DFT results

compound & system & theory & mean length of the bonds involved in the stretch [angstrom] \\
\hline
α-cristobalite SiO₂(101) slab bearing 4.9 single silanols (≡Si-OH) per square nanometer of surface & band of the symmetric Si-C stretch of CH3 bonded to Si (mixed with the symmetric Si-O stretch of O bonded to two Si; one mode per cell) at the reacting site before the step O-SiMe3* + Sn(NMe2)4 → O-Sn(NMe2)3* + SiMe3(NMe2) (earlier: SiMe3(NMe2) binds at O-H and loses NMe2 as HNMe2), A_cell = 1.6 nm² & PBEsol & 1.864 \\